At the HSE level, the lithium hydride LiH in #194 shows a computed band gap of 2.77 eV.
According to r²SCAN, NaLiV2Se3S in #12 (-1.5% isotropic strain within the (001) plane) has an electron effective mass of 0.91 m_e.
At the r²SCAN level, the cesium scandium selenide CsScSe2 in #15 shows a bulk modulus of 12 GPa.
According to r²SCAN+SOC, LaPdCuCd in R3m (on the lattice of LaPdCuZn) has a density of states within about 0.2 eV of the Fermi level of 0.551 states/eV per atom and a mean Fermi velocity of 5.277 10⁵ m/s.